Simulation summary

- Fe/Pt(111) (single adatom, B step, triangular microfacet): transition-state theory on PBEsol (remark: the same calculation in r2SCAN+rVV10 missed its lab check on barriers) rate per path of hopping on the terrace (25 °C) 2.4e+08 s⁻¹, rate per path of hopping on the terrace (100 °C) 1.7e+09 s⁻¹, rate per path of hopping on the terrace (250 °C) 1.5e+10 s⁻¹, rate per path of hopping on the terrace (400 °C) 4.9e+10 s⁻¹